First-principles data

We ran r2SCAN meta-GGA on monoclinic Mg₃ZnSeTe₃ (#6) and found that its calculated smallest direct gap is 2.029 eV. We ran r2SCAN meta-GGA on monoclinic CdHgZn₂Te₄ (#8) (uniaxially strained by -1% along [100]) and found that its calculated smallest direct gap is 0.843 eV. When monoclinic LaInSe₃ (#11) is calculated with DD-RSH-CAM, the calculated smallest direct gap is 2.105 eV. When Sc2YGaN4 (C2/m) is calculated with r2SCAN meta-GGA, the calculated smallest direct gap is 1.570 eV.